{"compound": "anatase TiO2", "system": "+1.2% biaxial strain parallel to (001)", "method": "r2SCAN meta-GGA", "CBM effective mass [mₑ]": 0.64, "observed": "unstrained TiO2 (anatase, I41/amd): electron mass 1 m_e (approximate)"}
{"compound": "Co2NiCu", "space_group": "Imm2", "method": "EAM (force field)", "remark": "without LO-TO splitting", "highest Γ-point phonon frequency [cm⁻¹]": 309}